{"compound": "Ag2Co3(P2O7)2", "space_group": "P-1", "method": "r2SCAN+U", "remark": "without LO-TO splitting", "highest Γ-point phonon frequency [cm⁻¹]": 1193}
{"compound": "BaPdO₃", "space_group": "P6₃cm", "system": "at 600 kelvin", "method": "DFT-r2SCAN", "median v_g of heat-carrying phonons along the direction of lowest κ [km/s]": 1.7, "median τ_ph (heat carriers, lowest-κ direction) [ps]": 6.7}
{"compound": "Cu2TiF8", "space_group": "C2/m", "method": "DFT-HSE06", "high-frequency relative permittivity": 2.57, "real part of the refractive index": 1.60, "Δn": 0.081, "optical reflectivity at photon energies below E_g": 0.053, "electronic polarizability [Å³ per formula unit]": 10.6}
{"compound": "InGaSeS₂", "space_group": "Cmc2₁", "system": "at 600 kelvin", "method": "r2SCAN+rVV10", "lattice thermal conductivity along the a axis within a single 100 nm grain [W m⁻¹ K⁻¹]": 2.3, "single-grain lattice thermal conductivity κ_l (b axis, 100 nm grain) [W m⁻¹ K⁻¹]": 0.38, "κ_L ∥ c (within one 100 nm grain) [W m⁻¹ K⁻¹]": 1.9}
{"compound": "ordered Ba₀.₅Sr₀.₅TiO₃", "space_group": "I4mm", "system": "XPS Ti 2p signal, reference: titanium, in space group 194", "method": "DFT-r2SCAN", "binding energy with respect to the top of the valence band [eV]": 455.48, "core-level binding energy shift [eV]": 1.68, "core-level binding energy shift due to initial-state effects [eV]": -0.07, "relaxation contribution to the binding energy shift [eV]": 1.75}
{"compound": "AgHg₂InSe₄", "space_group": "Cm", "method": "r2SCAN with spin–orbit coupling", "remark": "The undoped crystal's own electrons and holes change the coefficient by 10 μV/K or more up to 10¹⁹ per cm³ at 300 K, up to 10²⁰ at 600 K and up to 10²⁰ at 900 K, and the second set's often at heavier doping and lower temperature too. Those values, of which some even have their sign reversed, hang on the gap, and on giving electrons and holes the same relaxation time. r2SCAN usually makes a gap too narrow. HSE06 gives these bands a gap of 0.23 eV", "electrical conductivity divided by relaxation time (undoped, third-best conducting axis, 300 K) [×10¹⁸ per Ω m s]": 0.61, "electrical conductivity divided by relaxation time (undoped, third-best conducting axis, 600 K) [×10¹⁸ per Ω m s]": 1.8, "electrical conductivity divided by relaxation time (undoped, third-best conducting axis, 900 K) [×10¹⁸ per Ω m s]": 3.3}
{"compound": "MnGaAlSe₄", "space_group": "I4̄", "method": "r2SCAN+rVV10 and HSE06", "highest electromechanical coupling k² in the thickness-shear mode [%]": 0.6, "max. e31,f (clamped film) [C/m2]": 0.15, "(e_31,f²/ε)_max [GPa]": 0.29}
{"compound": "LaMg₃As₃", "space_group": "R3̄", "method": "r2SCAN+rVV10", "remark": "without LO-TO splitting", "highest Γ-point phonon frequency [cm⁻¹]": 310}
{"compound": "Zr₃Ge", "space_group": "P4₂/n", "method": "DFT-r2SCAN", "remark": "without LO-TO splitting", "highest Γ-point phonon frequency [cm⁻¹]": 244}
{"compound": "pyrochlore Ca₂Sb₂O₇", "method": "HSE06 with spin–orbit coupling", "intrinsic Seebeck coefficient at 900 K [uV/K]": -697}
{"compound": "Cu₂ZnGeTe₄", "space_group": "I4̄", "system": "hole-type charge carriers", "method": "r2SCAN with spin–orbit coupling", "remark": "The undoped crystal's own electrons and holes change the coefficient by 10 μV/K or more up to 10²⁰ per cm³ at 300 K, up to 10²⁰ at 600 K and up to 10²⁰ at 900 K, and the second set's often at heavier doping and lower temperature too. Those values, of which some even have their sign reversed, hang on the overlap, and on giving electrons and holes the same relaxation time. r2SCAN can close a real gap. HSE06 gives these bands a gap of 0.37 eV", "Seebeck coefficient α for a doping density of 1e+18/cm³ at 900 K [uV/K]": -4, "Seebeck coefficient α for a doping density of 1e+19/cm³ at 900 K [uV/K]": 4, "Seebeck coefficient α for a doping density of 1e+20/cm³ at 900 K [uV/K]": 74, "Seebeck coefficient α for a doping density of 1e+21/cm³ at 900 K [uV/K]": 93}
{"compound": "Na₆WP₄", "space_group": "P6₃mc", "method": "HSE06 with spin–orbit coupling", "intrinsic carrier concentration n_i at T = 900 K [per cm³]": 1.3e+16}
{"compound": "CaFeTi(PO₄)₃", "space_group": "R3c", "method": "r2SCAN+U", "remark": "without LO-TO splitting", "highest Γ-point phonon frequency [cm⁻¹]": 1232}
{"compound": "Sr₄GaTaO₈", "space_group": "Cmmm", "system": "n-type carriers", "method": "HSE06 with spin–orbit coupling", "peak thermoelectric power factor per relaxation time at 300 K [×10¹⁰ W/(m K² s)]": 6.6, "peak thermoelectric power factor per relaxation time at 600 K [×10¹⁰ W/(m K² s)]": 19, "peak thermoelectric power factor per relaxation time at 900 K [×10¹⁰ W/(m K² s)]": 29}
{"compound": "AgAl₅Te₈", "space_group": "P4̄2m", "method": "HSE06 with spin–orbit coupling", "undoped electrical conductivity over relaxation time at 900 K [×10¹⁸ per Ω m s]": 0.00060}
{"compound": "C₄H₁₂O₁₄P₂Zn", "space_group": "P1̄", "method": "r2SCAN+rVV10", "rms vibrational amplitude of Zn in the a direction at 298 K [Å]": 0.103, "rms displacement of Zn along the b axis at 298 K [Å]": 0.098, "u_rms of Zn along c at 298 K [Å]": 0.120, "rms vibrational amplitude of H in the a direction at 298 K [Å]": 0.186, "rms displacement of H along the b axis at 298 K [Å]": 0.188, "u_rms of H along c at 298 K [Å]": 0.192}
{"compound": "PdSiF₆", "space_group": "R3̄", "method": "DFT-r2SCAN", "constant-volume specific heat (Cv, 298 K) [J/(g K)]": 0.608}
{"compound": "LaMgSn2", "space_group": "I-42m", "method": "HSE06 with spin–orbit coupling", "undoped electrical conductivity over relaxation time at 300 K [×10¹⁸ per Ω m s]": 67, "undoped electrical conductivity over relaxation time at 600 K [×10¹⁸ per Ω m s]": 69, "undoped electrical conductivity over relaxation time at 900 K [×10¹⁸ per Ω m s]": 72}
{"compound": "ordered Ge₀.₅Si₀.₅As₀.₅P₀.₅", "space_group": "P3m1", "system": "at 300 kelvin", "method": "r2SCAN+rVV10", "third-order force as a percentage of the second-order force for classical thermal displacements": 15, "100 × τ_4ph⁻¹/τ_total⁻¹ for heat-carrying modes": 8, "Wigner coherence term as a percentage of total κ_L": 0.00}
{"compound": "V(CO3)2", "space_group": "P21/c", "method": "DFT-HSE06", "high-frequency relative permittivity": 3.93, "real part of the refractive index": 1.98, "Δn": 0.390, "optical reflectivity at photon energies below E_g": 0.109, "electronic polarizability [Å³ per formula unit]": 11.6}
{"compound": "spinel ZnIn₂S₄", "method": "DFT-r2SCAN", "rms displacement of S along one axis at 0 K [pm]": 5.0, "rms displacement of S along one axis at 300 K [pm]": 9.0, "rms displacement of Zn along one axis at 0 K [pm]": 4.8, "rms displacement of Zn along one axis at 300 K [pm]": 10.5, "rms displacement of In along one axis at 0 K [pm]": 4.1, "rms displacement of In along one axis at 300 K [pm]": 10.2}
{"compound": "Rb₂MnTe₂", "space_group": "Ibam", "system": "at 300 kelvin", "method": "r2SCAN+rVV10", "third-order force as a percentage of the second-order force for classical thermal displacements": 26, "100 × τ_4ph⁻¹/τ_total⁻¹ for heat-carrying modes": 12, "Wigner coherence term as a percentage of total κ_L": 10}
{"compound": "Gd₂ZrO₅", "space_group": "Cmcm", "system": "at 600 kelvin", "method": "DFT-r2SCAN", "κ_L [W m⁻¹ K⁻¹]": 4.4, "lattice thermal conductivity κ_pure of isotopically pure material [W m⁻¹ K⁻¹]": 4.4, "lattice thermal conductivity κ_L for 100 nm grains [W m⁻¹ K⁻¹]": 3.3, "lattice thermal diffusivity α_L [mm²/s]": 1.8, "C_V [MJ/(m³ K)]": 2.41, "heat-capacity-weighted mean anharmonic linewidth relative to frequency (%)": 4.8}
{"compound": "arsenopyrite-type RuSbS", "system": "hole-type charge carriers", "method": "HSE06 with spin–orbit coupling", "maximum PF/τ at 300 K with a Seebeck coefficient of at least 100 μV/K in magnitude [×10¹⁰ W/(m K² s)]": 15}